First-principles data

formula, symmetry, system, theory, remark, result
amorphous oxide of Ga and Zn in the atomic ratio 1:5, -, "O atom (neighbours Ga at 1.80 Å (which has 4 O), Zn at 1.89 Å (4 O), Zn at 1.90 Å (4 O)), defect-free, melt-quenched sample 3", LAK ΔSCF on r2SCAN geometries, not checked against measurements; a learned potential made the glass, XPS chemical shift ΔEb of the O 1s level relative to its mean in the defect-free film -0.14 eV
"amorphous multicomponent oxide with In, Ga and Zn cations in a mole ratio of 3:1:1", -, "O atom (bonded to 3 In and 1 Ga; 3.47 Å from the defect) at an O vacancy with one H 2.2 Å away (charge -1; as H on metal; the missing O was bonded to 4 In; the metals nearest to the vacant site are In at 1.8 Å, In at 2.0 Å, In at 2.4 Å, In at 2.6 Å and In at 3.7 Å)", HSE06 on r2SCAN geometries, "such values missed their lab check; a learned potential made the glass; it may ionize in a larger cell; metals trap two of the electrons, and in HSE06 such forms are almost never as stable as charge +1", ¹⁷O quadrupole coupling constant (C_Q) -2.16 MHz
Ga_i point defect near the interface of a-Al2O3 on a-InGa3Zn2O8, -, "1.8 Å deep in a-InGa3Zn2O8 from interface 1, 4 O bonded in charge state +3, 3 O + 1 Zn bonded in charge state +1", hybrid DFT (HSE06), one site in one model, "total spin magnetisation in charge state +1 0.00 μB; shortest bond distance from the Ga atom, to a neighbouring O, charge state +1 1.906 angstrom; IAO charge of the Ga atom, charge state +1 0.32 e"
amorphous In-Ga-Zn oxide (In:Ga:Zn = 2:3:1), -, "36 Ga atoms, defect-free, quenched sample 5", LAK on r2SCAN geometries, such values missed their lab check; a learned potential made the glass, site-averaged absolute value of C_Q for ⁷¹Ga (all Ga sites) 14.8 MHz; mean gallium-71 quadrupolar coupling magnitude C_Q for the 23 atoms with 4 oxygen nearest neighbours 14.6 MHz; mean gallium-71 quadrupolar coupling magnitude C_Q for the 13 atoms with 5 oxygen nearest neighbours 15.1 MHz
"aqueous GeH(SiH3)2-OH + H3PO4 reaction (Ge–O cleavage, SiGe cluster model)", -, "3 additional explicit water molecules, 1 M etchant, associative pathway, not the lowest path found", r2SCAN-D4/SMD//B3LYP-D4, this method missed its lab check, Gibbs free energy of activation ΔG‡ at 25 °C for the greatest climb from the reactants or any previously reached minimum 48.8 kJ mol⁻¹
(101) surface of α-cristobalite SiO2 with 4.9 Q³ silanols/nm², -, "band of the torsion of OH bonded to Si (mixed with the bend of OH bonded to Hf; the higher in wavenumber of 2 such; one mode per cell) at the reacting site before the step O-Hf(C5H5)(OH)2* + H2O → O-Hf(OH)3* + CpH (earlier: HfCp(NMe2)3 binds at O-H and loses NMe2 as HNMe2, then H2O replaces the grafted group's NMe2 with OH, releasing HNMe2 (twice)), 1.6 nm² supercell", DFT-PBEsol, "not checked against measurements; rough, from few k-points", IR intensity per cell summed over both in-plane directions 130 km/mol
As2Se3, C2/m, "Au on As's site, on the 4i site with 3 Se neighbours at a mean 2.47 Å", hybrid DFT (HSE06), "a lower state may be missing; spin-orbit coupling matters here, and is left out; less sure for a partly filled d or f shell; this method missed its lab check", trap level Et − Ev (0/2-) 0.37 eV; trap depth Ec − Et (0/2-) 0.65 eV
amorphous In-Ga-Zn oxide (In:Ga:Zn = 1:1:2), -, "O atom (bonded to 1 Ga and 2 Zn; 2.69 Å from the defect) at an O vacancy holding one H (charge -1; as H on metal; the missing O was bonded to 1 In, 1 Ga and 2 Zn; nearest metals In at 1.6 Å, Ga at 1.6 Å, Zn at 2.5 Å, Ga at 2.9 Å and Zn at 2.9 Å)", DFT (r2SCAN), "such values missed their lab check; a learned potential made the glass; metals trap two of the electrons, and in HSE06 such forms are almost never as stable as charge +1", ¹⁷O quadrupole coupling constant (C_Q) -3.31 MHz; quadrupole asymmetry parameter η 0.75